Simulation summary

| compound | symmetry | method | net magnetization [μ_B/atom] |
|---|---|---|---|
| TlCrSe₂O₈ | C2/m, no. 12 | r2SCAN meta-GGA | 0.25 |